Calculated properties

1. Sr2MnPt3Sn4 [P-4m2]: r²SCAN 3d-projected electron count per Mn site in the occupied bands 5.5, occupied Mn 3d band center relative to the Fermi level -3.32 eV, 5d-projected electron count per Pt site in the occupied bands 9.2, occupied Pt 5d band center relative to the Fermi level -3.41 eV, 5s-projected electron count per Sn site in the occupied bands 1.5, occupied Sn 5s band center relative to the Fermi level -7.67 eV
2. La2Cu4InGe3 [P-4m2]: r²SCAN 4p-projected electron count per Ge site in the occupied bands 3.2, occupied Ge 4p band center relative to the Fermi level -2.86 eV